{"compound": "alpha-quartz SiO2", "system": "substitutional Mg impurity at the Si site, total magnetic moment 1 μB for q = +1 and 0 μB for q = 0", "method": "r²SCAN", "remark": "it has rearranged away from the named sites; the same atoms are lower as another defect; the spin is unsure; this method missed its lab check", "(+/0) defect level above the top of the valence band [eV]": 0.49, "(+/0) defect level below the bottom of the conduction band [eV]": 6.11}
{"compound": "3C-SiC", "space_group": "F-43m", "system": "Ag on Si's site", "method": "HSE06", "remark": "less sure for a partly filled d or f shell; a charge may not be stable", "(-/2-) defect level above the top of the valence band [eV]": 2.09, "(-/2-) defect level below the bottom of the conduction band [eV]": 0.14}
{"compound": "beta-Si3N4", "system": "substitutional Os impurity at the Si site, spin-polarized, total moment 2 μB at charge state -4 and 1 μB at charge state -5, not the lowest-energy structure but a metastable one at charge state -5", "method": "HSE06", "remark": "one charge is never the lowest (negative U); the spin is unsure; an unsure charge correction", "(4-/5-) defect level above the top of the valence band [eV]": 5.26, "(4-/5-) defect level below the bottom of the conduction band [eV]": 0.51}
{"compound": "interstitial In inside the layer of free-standing monolayer InSe", "method": "rev-vdW-DF2", "remark": "such values missed their lab check", "(2+/+) defect level above the top of the valence band [eV]": -0.95, "(2+/+) defect level below the bottom of the conduction band [eV]": 2.41, "defect level ε(+2/+1) with respect to the vacuum level [eV]": -7.11}
{"compound": "wurtzite GaN", "space_group": "P63mc", "system": "In on Ga's site next to a vacancy of N, net spin 0 μB at charge +3 and 1 μB at charge +2", "method": "HISS", "remark": "this method missed its lab check", "(3+/2+) defect level above the top of the valence band [eV]": 0.46, "(3+/2+) defect level below the bottom of the conduction band [eV]": 3.60}
{"compound": "single Mg atom inserted into the a-Si:H network at 10 at.% H", "system": "ensemble mean over amorphous models, lowest-energy site in each", "method": "HSE06 on r2SCAN geometries", "remark": "not checked against measurements; a learned potential made the glass", "(2+/0) defect level above the top of the valence band [eV]": 0.42}
{"compound": "Si-I", "system": "substitutional Re, total magnetic moment 2 μB for q = +1 and 1 μB for q = 0", "method": "r²SCAN", "remark": "one charge would lose its carrier to a band; this method missed its lab check", "(+/0) defect level above the top of the valence band [eV]": -0.14, "(+/0) defect level below the bottom of the conduction band [eV]": 0.92, "experimental value": "Si (Fd-3m): defect level below the conduction band 0.35 eV (single crystal, for Re, donor, DLTS)"}
{"compound": "baddeleyite-type HfO2", "system": "interstitial Co atom, lowest-energy configuration for each charge state", "method": "r²SCAN", "remark": "not checked against measurements", "(3+/2+) defect level above the top of the valence band [eV]": 0.57, "pressure dependence of the (+3/+2) level above EV, d(ET − EV)/dP [meV/GPa]": -7, "pressure coefficient of EC − ε(+3/+2) [meV/GPa]": 13}
{"compound": "O_i defect in amorphous Ga-Zn oxide, cation ratio Ga:Zn = 2:1", "system": "at a site where it rests at charge 0 as a peroxide ion, with O bonded to Ga at 1.92 Å, Zn at 1.96 Å, and O bonded to Ga at 1.87 Å", "method": "r²SCAN", "remark": "a learned potential made the glass; not checked against measurements, and a related check on crystals missed; one site in one model; the holes would rather be in the valence band", "(0/2-) defect level above the top of the valence band [eV]": -0.07}
{"compound": "GaAl7N8", "space_group": "Cm", "system": "interstitial Fe, an ordered alloy", "method": "HSE06", "remark": "a lower state may be missing; less sure for a partly filled d or f shell; the host's gap may be too narrow; this method missed its lab check", "(2+/+) defect level above the top of the valence band [eV]": 1.95, "(2+/+) defect level below the bottom of the conduction band [eV]": 3.27, "(+/0) defect level above the top of the valence band [eV]": 3.99, "(+/0) defect level below the bottom of the conduction band [eV]": 1.24}
{"compound": "macedonite (TiPbO3)", "system": "substitutional Cr impurity at the Ti site", "method": "DD-RSH-CAM", "remark": "less sure for a partly filled d or f shell; a charge may not be stable; this method missed its lab check", "(+/0) defect level above the top of the valence band [eV]": 0.05, "(+/0) defect level below the bottom of the conduction band [eV]": 3.83}
{"compound": "cubic GaP", "system": "substitutional Ru impurity at the Ga site, total magnetic moment 2 μB for q = -1 and 3 μB for q = -2", "method": "HSE06", "remark": "the spin is unsure", "(-/2-) defect level above the top of the valence band [eV]": 1.85, "(-/2-) defect level below the bottom of the conduction band [eV]": 0.41}